Simulation summary

compound, space group, functional, calculated electronic band gap [eV]
Bi3InS6, "P21/m, No. 11", HSE06 with spin-orbit coupling, 1.41
La2GdO3, P-3m1, DFT-r2SCAN, 0.00
defect chalcopyrite CdGa2Te4, -, DFT-HSE06, 2.02
TaW3B4, Pmm2, DFT-PBEsol, 0.00